Calculated properties

the reaction Co(tmeda)(CH3)Cl* → Co(tmeda)Cl* + CH3* on Al/Co-terminated CoAl(110), tmeda: tetramethylethylenediamine by optB88-vdW//rev-vdW-DF2 (remark: this method puts whole depositions too far uphill) -> reaction energy (each species adsorbed separately) -0.87 eV
B4 ZnO, point defect As_O, charge -1, atom: O with 4 Zn at 1.95 to 2.00 Å, 3.4 Å from the defect by PBEsol ΔSCF on r2SCAN geometries (remark: such values missed their lab check) -> core-level O 1s binding-energy shift (relative to the perfect crystal) -0.56 eV
gaseous MoCp(allyl), name: (allyl)(cyclopentadienyl)molybdenum by ωB97X-D3(BJ) (remark: a ground state's spin is unsure) -> zero-point energy 4.215 eV
amorphous InGaZnO4 (a-InGaZnO4), In atom (with a share of the trapped electrons; neighbours O at 2.15, 2.16, 2.27 and 2.43 Å; nearest metal Zn at 2.94 Å; 1.88 Å from the defect) at an O vacancy (charge 0; the missing O was bonded to 1 In and 2 Zn; nearest metals Zn at 1.9 Å, In at 1.9 Å, Zn at 2.3 Å, Ga at 2.8 Å and Ga at 3.0 Å) by LAK ΔSCF on r2SCAN geometries (remark: not checked against measurements; a learned potential made the glass) -> core-level In 3d binding-energy shift (relative to its element's mean in the defect-free film) -0.49 eV
pair of neutral S and Ni atoms in vacuum, lowest electronic state found, classical scattering, repulsive part of the potential, Ni projectile on a stationary S target, lab-frame energy by scalar-relativistic r2SCAN (remark: not checked against measurements) -> nuclear stopping cross section (at 283 eV) 368 eV Å², nuclear stopping cross section (at 849 eV) 680 eV Å², nuclear stopping cross section (at 2831 eV) 1190 eV Å², nuclear stopping cross section (at 8492 eV) 1680 eV Å²
a-Al2O3 slab with 7.2 surface OH per nm², full inhibitor layer of trimethoxy(phenyl)silane (bound by SiPh(OMe)3 + H* → SiC8H11O2* + CH4O), supercell area 1.11 nm², surface density 2.7 molecules per nm² by rev-vdW-DF2//r2SCAN+rVV10 (remark: r2SCAN+rVV10 missed its lab check on layers' densities and losses; one patch of a glass that a learned potential made; sensitive to the site; the full layer is bonded otherwise than a lone molecule; the slab has a lower form) -> mean reaction energy per molecule -0.73 eV, reaction energy of putting back the most weakly held molecule -0.54 eV
SiH3SiH(a) → SiH3(a) + SiH(a) at the Si-terminated CoSi2(111) surface by RPBE//rev-vdW-DF2 (remark: not checked against measurements) -> reaction energy (each species adsorbed separately) -0.68 eV
Ba-doped tetragonal (P42/nmc) HfO2 with Ba on 3.12% of cation sites and compensating vacancies on 1.56% of O sites, in-plane cell vectors of the polar phase's (111) plane scaled by +3% biaxial strain, own orientation of lowest energy, one special quasi-random Hf31BaO63 cell by PBEsol (remark: not checked against measurements; the tetragonal cell is distorted, and is tetragonal only on average) -> shortest edge of the pseudocubic cell 5.119 Å, middle edge of the pseudocubic cell 5.145 Å, longest edge of the pseudocubic cell 5.227 Å
O vacancy at the 180° domain boundary on the (010) plane in polar Pca2₁ HfO2, wall without tetragonal-mode reversal or polar-layer shift, one q = +2 defect per 53 Å² of wall, located at (0.25, 0.75, 0.25) in the non-polar parent cell, 3-fold O site by LDA on r2SCAN+rVV10 geometries (remark: not checked against measurements; the wall slides freely from some places; the wall is held partway through a step, so it depends on the defects' spacing; uncorrected for its images' field, which can attract the wall) -> binding energy to the wall (positive if they attract) 0.596 eV
interstitial O2 molecule in a-InGaO with In:Ga = 1:2, in the configuration beside a void that for defect charge 0 is triplet-state O2, one oxygen atom having a 2.48 Å bond to indium and the other no bond to a metal by HSE06 (remark: a learned potential made the glass; not checked against measurements, and a related check on crystals missed; one site in one model) -> effective correlation energy U 0.08 eV
NH2 on Cp-precovered Rh(111) (1.3 Cp/nm²), slab cell with a surface area of 1.57 nm² by rev-vdW-DF2 (remark: this method missed its lab check on clean surfaces) -> formation energy (against NH3(g) and H2(g)) -0.39 eV
clean Mo(110), reaction [C2H5S]* + MoCl5 → Cl* + [C2H5S]MoCl4 at a full inhibitor layer of ethanethiol (bound by EtSH → C2H5S* + ½ H2; 5.9 per nm²), in-plane cell area 1.54 nm² by optB88-vdW//r2SCAN+rVV10 (remark: not checked against measurements) -> reaction energy (from the separated reactants to the separated products) -0.04 eV
pair of neutral Sc and Re atoms in vacuum, lowest state found, E(AB) − E(A) − E(B) by scalar-relativistic ωB97M-V (remark: not checked against measurements) -> interaction energy (0.7 Å apart) 643.8 eV, interaction energy (0.8 Å apart) 373.0 eV, interaction energy (0.9 Å apart) 219.6 eV
gas-phase dissociative ionization e⁻ + AsHEt → AsEt⁺ + H + 2 e⁻ by PBE0-D3(BJ)//ωB97X-D3(BJ) (remark: not checked against measurements) -> thermochemical threshold energy at 0 K 11.28 eV
gas-phase reaction AlHF2 → AlF2 + H by r2SCAN-D4//PBE0-D3(BJ) (remark: not checked against measurements) -> bond dissociation enthalpy at 298 K 342.0 kJ/mol
GaN/SiO2 heterostructure formed on the polar surfaces of GaN, O atom (bonded to 3 Si at 1.75 to 1.82 Å; 4.6 Å from the defect's centre; 4.4 Å into the amorphous SiO2 from the interface at the Ga face (0001) of GaN) at an O vacancy (charge +2; 3.6 Å into the amorphous SiO2 from the interface at the Ga face (0001) of GaN) in a stack by HSE06 ΔSCF (remark: atoms' shifts narrowly missed their lab check; one small model of the interface; atoms move off their sites) -> core-level O 1s binding-energy shift (relative to the same atom without the defect) 3.00 eV